Compound & Case & Functional & Remark & Binding energy to the surface (negative if bound) [eV] \\
\hline
RuCp2 adsorbed on GaAs(100)-(2×2), ending in As dimers with one H each & molecularly adsorbed at 0.78 per nm² & r2SCAN+rVV10 & not checked against measurements & -0.65 \\